DFT results

## Ru(10-10) with adsorbed O<sub>2</sub> and no other surface species or termination layer, molecularly adsorbed at 1.09 per nm²
rev-vdW-DF2 results
remark: at best metastable, as a reacted form is lower in r2SCAN+rVV10
d<sub>min</sub>(O_ads-Ru_surf): 2.15 Å